Calculated properties

- gas-phase reaction Si(CH3)3(OCH3) + Si(CH3)(OSiH3)3 → Si(CH3)4 + Si(OCH3)(OSiH3)3, second reactant: a molecular model of a methyl; surface modeled: a low-k organosilicate: transition-state theory with Eckart tunneling on ωB97M-V//ωB97X-D3(BJ) (remark: not checked against measurements) common logarithm of the high-pressure limiting rate coefficient in cm³ molecule⁻¹ s⁻¹ at 100 °C -50.2, common logarithm of the high-pressure limiting rate coefficient in cm³ molecule⁻¹ s⁻¹ at 200 °C -43.4, common logarithm of the high-pressure limiting rate coefficient in cm³ molecule⁻¹ s⁻¹ at 300 °C -38.9, common logarithm of the high-pressure limiting rate coefficient in cm³ molecule⁻¹ s⁻¹ at 400 °C -35.8
- reaction Nb(N(CH3)2)5* → Nb(CH3NCH2)(N(CH3)2)4* + H* on Si-terminated NbSi2(10-12): harmonic transition-state theory on RPBE//rev-vdW-DF2 (remark: the reactant is unbound in this method, so this means little) log10 k<sub>fwd</sub> (s⁻¹) at 200 °C 7.7, log10 k<sub>fwd</sub> (s⁻¹) at 300 °C 7.9, log10 k<sub>fwd</sub> (s⁻¹) at 400 °C 8.2
- amorphous 1:2:1 indium-gallium-zinc oxide, O atom (bonded to 1 In, 2 Ga and 1 Zn; 2.86 Å from the defect) at an O vacancy holding one H (charge +1; as H on metal; the missing O was bonded to 1 In and 2 Ga; nearest metals Ga at 1.9 Å, In at 2.0 Å, Ga at 2.9 Å, In at 3.1 Å and Zn at 3.3 Å): r2SCAN (remark: not checked against measurements; a learned potential made the glass; includes a lasting rearrangement of the glass; without the cell's charged background, about 0.2 eV higher per unit of positive charge; with the core hole its sign may differ) O 1s BE shift (initial state only) vs. mean O BE of the defect-free film -0.25 eV, initial-state contribution to the O 1s binding energy shift, referenced to the same atom with no defect present -0.20 eV
- single Cu adatom on the W(100) surface: r2SCAN+rVV10 (remark: the slab's magnetism may be an artefact) shortest distance to an W atom at the most stable adsorption site 2.59 Å, vertical adatom height in the most favourable adsorption site, referenced to the clean surface's outermost atom 1.26 Å, q<sub>Bader</sub> at the most stable adsorption site -0.44 e, Hirshfeld spin moment (absolute value) of the adsorbed atom at its global-minimum adsorption site 0.00 μB
- theta-alumina, (N<sub>O</sub>–V<sub>Al</sub>) defect complex, lowest formation energy configuration for each q: r2SCAN (remark: not checked against measurements) relaxation volume in charge state 0 2.2 Å^3
- Cl substituting for one Ir atom at a depth of 2.3 Å in Al/Ir-terminated IrAl(110), structural relaxation displaces chlorine from the site: rev-vdW-DF2 (remark: metastable, as the impurity lies over 1 eV lower away from the site) z(Cl) − z(top atoms of clean surface) -1.35 Å, deviation of the chlorine atom from the regular lattice position 1.00 Å, shortest Cl–Al distance 2.45 Å, shortest Cl–Ir distance 2.48 Å, QTAIM charge of Cl -0.89 e, maximum host-atom displacement 0.44 Å
- amorphous Ta2O5 with 4.7 OH per nm², reaction [C2H3O2]H* + Ru(EtCp)2 → [C2H3O2]Ru(EtCp)* + EtCpH (Ru(EtCp)2 = bis(ethylcyclopentadienyl)ruthenium) at a full inhibitor layer of acetic acid (bound by AcOH + OH* → C2H3O2* + H2O; 3.9 per nm²), less one molecule per cell,, 1.27 nm² cell: ωB97M-V//r2SCAN+rVV10 (remark: not checked against measurements; one patch of a glass that a learned potential made; the slab has a lower form) reaction energy to the adsorbed products, relative to the separated reactants -0.08 eV
- amorphous 2:1:3 indium-gallium-zinc oxide, H atom (neighbours Ga at 1.82 Å (which has 4 O), In at 1.88 Å (5 O); nearest O at 2.37 and 2.42 Å; H at 1.58 Å) at an O vacancy holding two H (charge +2; as one H on metal and a hydroxyl; the missing O was bonded to 1 In and 3 Zn; nearest metals Zn at 1.7 Å, Zn at 2.2 Å, Zn at 2.2 Å, In at 2.5 Å and Zn at 3.0 Å): r2SCAN (remark: such values missed their lab check, which had only other elements; a learned potential made the glass) ²H NMR quadrupolar coupling parameter C_Q 0.065 MHz, EFG tensor asymmetry 0.28
- 180° domain wall on (100) in polar orthorhombic (Pca21) Hf<sub>0.5</sub>Zr<sub>0.5</sub>O<sub>2</sub>, with the tetragonal pattern kept and the polar layers in register, cations ordered in planes that alternate along c, at +1% biaxial strain across the polar axis: r2SCAN+rVV10 average bond length of Hf in the domain interior 2.154 Å, average bond length of Zr in the domain interior 2.169 Å, l<sub>av</sub>(Hf), domain wall 2.147 Å, l<sub>av</sub>(Zr), domain wall 2.169 Å, mean bond length of Hf at the moving wall's transition state 2.182 Å, mean bond length of Zr at the moving wall's transition state 2.161 Å
- polar orthorhombic (Pca21) Hf<sub>0.5</sub>Zr<sub>0.5</sub>O<sub>2</sub> with Ba on 3.12% of the cation sites and compensating vacancies on 1.56% of the O sites, (111)-oriented film at +2% biaxial strain, single Zr<sub>16</sub>Hf<sub>15</sub>BaO<sub>63</sub> special quasirandom structure: r2SCAN+rVV10 effective coordination of O atoms 3.3, mean bond distance of O to its bonded neighbours 2.145 Å
- clean Al(111) surface, surface Al atom (bonded to 8 Al, and to O of the adsorbate; level with the adsorbate-free surface's top heavy atom; one of 2 alike) beside the adsorbed product of the step MoO2Cl2 → MoOCl2* + O*, adsorption density 0.91 nm⁻²: r2SCAN on r2SCAN+rVV10 geometries (remark: the product may have lower forms) atoms-in-molecules (AIM) charge on Al in the ground state 0.69 e, q<sub>Bader</sub>(Al) with the core hole (hole charge included) -0.56 e
- aqueous-phase [In(C<sub>4</sub>H<sub>4</sub>O<sub>6</sub>)(H<sub>2</sub>O)<sub>4</sub>]+, octahedral, singlet, ligand bound by 1 alcohol O and 1 carboxyl O, protonated at alcohol O and carboxyl O; ligand, in any protonation state: L-tartrate: ωB97M-V/SMD//B3LYP-D4 with no outer waters Wiberg bond order from In to the ligand's alcohol O 0.45, WBI of the In–O bond to the ligand's carboxyl group 0.38, lowest In–O(H2O) WBI 0.29, largest Wiberg index between indium and any aqua ligand 0.32